DFT results

Compound & Symmetry & Case & Functional & Remark & Result \\
\hline
MgAg$_{2}$Cu & Fm-3m & - & EAM (force field) & without LO-TO splitting & highest zone-center phonon 295 cm⁻¹ \\
Cu$_{2}$ZnSiS$_{2}$Se$_{2}$ & C2 & Cl substitutional on S (Cl$_{S}$), 6.25% Cl & PBEsol & doubtful: the cells may differ in a second way, such as a distortion that only some of them made, so their differences needn't come from the stated change & lattice constant a 11.89 Å; lattice constant b 5.380 Å; lattice constant c 5.385 Å; mean distance from the doped site to its 4 nearest neighbours 2.668 Å; change in volume per atom 1.267 % \\
YZrN$_{2}$ & P4/mmm & - & PET-OMat-S (machine-learned potential) & - & volume 13.3 Å³ per atom \\
Ti$_{2}$Ru$_{3}$Sb$_{2}$(11-20) surface & R3m & 10.9 Å film & PBEsol & - & electron affinity 4.20 eV \\
TiTa$_{2}$C$_{2}$(110) surface & C2/c & 17.7 Å film & r2SCAN & - & surface energy 3.47 J/m² \\
Zr$_{2}$Sn$_{2}$S$_{7}$Se & Pm & - & HSE06+D3 & - & theoretical band gap 0.92 eV \\
Cd$_{3}$Zn$_{3}$S$_{2}$Se$_{4}$ & Cm & As substitutional on S (As$_{S}$) (site 2 of 2), 1 in 6 & HSE06 & - & net spin moment of the cell 1 μB \\
Ta$_{4}$Mo(001) surface & I4/mmm & 8.2 Å film & PBEsol+DMFT & - & largest lasting moment of a d shell in the paramagnet 0.046 μB; largest instantaneous moment of a d shell 1.738 μB; mass enhancement of the quasiparticles 1.012 \\
SnGe$_{6}$SeS$_{4}$Te$_{2}$ & Imm2 & - & PBEsol & doubtful: the cell and its end members may not have kept one structure & energy of mixing from SnGe6Se5Te2 and SnGe6S5Te2 in the Imm2 structure 8.117 meV/atom \\
TaRh2 & Pnma & (001) surface, 4.1 Å film & r2SCAN & - & work function 4.23 eV \\
ZrPtSi(10-10) surface & P-62m & 20.8 Å film & PBEsol & - & surface energy 2.32 J/m² \\
Cd₈SSeTe₆ & Cm, No. 8 & neutral missing Te atom (site 5 of 6), 32-atom cell & HSE06 & - & theoretical widest gap near the Fermi level 1.367 eV; theoretical gap between filled and empty levels 1.367 eV \\
Sr$_{3}$Ga$_{8}$ & P-1 & neutral vacancy on the Ga sublattice (V$_{Ga}$) (site 2 of 4), 44-atom cell & r2SCAN & - & density of states within about 0.4 eV of the Fermi level 0.386 states/eV per atom \\
ZrMoSi(010) surface & Pnma & 7.0 Å film & PBEsol & - & work function 3.93 eV \\
YRuCo$_{2}$Ga$_{4}$(10-10) surface & R-3m & 4.7 Å film & HSE12s & doubtful: it includes the strain energy of another functional's geometry & surface energy 0.69 J/m² \\
MgAu$_{4}$Zn$_{2}$Al(10-10) surface & R-3m & 3.9 Å film & HSE06 & - & work function 4.19 eV \\
MgGa$_{2}$SnN$_{4}$ & I-42m & vanadium substitutional on Sn, 1 in 4 & r2SCAN & - & largest spin moment on one atom 0.954 μB \\
Li2UN2 & P-3m1 & - & LDA+SOC & - & magnetic moment 0.16 μB per atom \\
Sr$_{2}$NiF$_{6}$ & P-3m1 & - & SCAN+rVV10 & - & largest spin moment on one atom 1.745 μB \\
RbSrSb & P4/nmm & - & LDA & doubtful: it includes the strain energy of another functional's geometry & formation energy -0.78 eV per atom \\
Sc4CoNi3 & P4/mmm & (110) surface, 11.0 Å film & HSE06 & - & magnetic moment 0.15 μB per atom \\
orthorhombic Mo₃ReS₆Se₂ & #25 & - & r²SCAN+D3(BJ) & doubtful: a reported test of magnetic order or of stability may not show what is said of it & density of states within about 0.4 eV of the Fermi level 0.264 states/eV per atom \\
MoSTe & P3m1 & Se substitutional on S (Se$_{S}$) (site 1 of 3), 1 in 12 & PBEsol+DMFT & - & largest lasting moment of a d shell in the paramagnet 0.041 μB; largest instantaneous moment of a d shell 1.771 μB \\
Pt$_{2}$NiCuAl$_{6}$(010) surface & Cm & 8.3 Å film & r²SCAN+rVV10 & - & surface energy 1.75 J/m² \\
TaNi$_{5}$(100) surface & Cmmm & 9.0 Å film & r2SCAN & - & work function 4.62 eV \\
RaPbTeO$_{6}$(11-20) surface & P312 & 8.3 Å film & GAM & doubtful: it includes the strain energy of another functional's geometry & surface energy 0.79 J/m² \\
BaPb$_{3}$(0001) surface & R-3m & 5.7 Å film & r2SCAN & - & work function 2.60 eV \\
Li$_{2}$YScSe$_{4}$ & P2/m & neutral Y-on-Li antisite (Y$_{Li}$) (site 2 of 2), 32-atom cell, from the pure elements & LDA & doubtful: it includes the strain energy of another functional's geometry & formation energy -1.16 eV \\
Sn$_{5}$Ge$_{4}$Si$_{3}$ & Cm & neutral vacancy on the Si sublattice (V$_{Si}$) (next to 3 Ge and 1 Si), 36-atom cell & PBEsol & - & density of states within about 0.4 eV of the Fermi level 0.188 states/eV per atom \\
BaSi$_{6}$ & Cmcm & Ga substitutional on Si (Ga$_{Si}$) (site 2 of 3), 1 in 36 & r²SCAN+SOC & - & substitution energy -0.58 eV \\
Ti$_{6}$In$_{2}$N(10-10) surface & P-3m1 & 15.3 Å film & PBEsol & - & density of states within about 0.2 eV of the Fermi level 1.354 states/eV per atom \\
LaNiCuAl$_{2}$(100) surface & P4/nmm & 8.4 Å film & rMS-RPBEl & doubtful: it includes the strain energy of another functional's geometry & surface energy 1.26 J/m² \\